DFT results

r2SCAN+rVV10 run on K2PbInBr5 (space group Cmc21) finished: Bader partial charge averaged over K sites = 0.85 e, Bader partial charge averaged over Pb sites = 1.19 e, Bader partial charge averaged over In sites = 0.72 e, Bader partial charge averaged over Br sites = -0.72 e
DFT (r2SCAN) run on tetragonal Ge3Ni2Zr (space group I4/mmm, tetragonal) finished: Bader partial charge averaged over Zr sites = 1.67 e, Bader partial charge averaged over Ni sites = -0.54 e, Bader partial charge averaged over Ge sites = -0.20 e